DFT results

Task: estimate the r2SCAN+D3(BJ) result for La4C4S3O (space group Cm) (remark: doubtful: it includes the strain energy of another functional's geometry).
Answer: LaCO–LaCS mixing energy (C2/m endmembers as reference) 47.50 meV atom⁻¹

Task: estimate the r2SCAN result for C₂La₂OS (space group Cm, #8) (remark: doubtful: the cell and its end members may not have kept one structure).
Answer: LaCO–LaCS mixing energy (C2/m endmembers as reference) 136.6 meV atom⁻¹